CsCaBi (P4/nmm); r2SCAN; cell volume per atom: 45.6 Å³ per atom